Computed values

KLaTa2O6 (Fm-3m) | LAK (remark: doubtful: it includes the strain energy of another functional's geometry) | ΔH$_{f}$: -3.08 eV atom⁻¹
Mg$_{3}$BePo$_{4}$ (P-43m, no. 215) | PET-MAD-S 1.6 (machine-learned potential) | ΔH$_{f}$: -0.58 eV atom⁻¹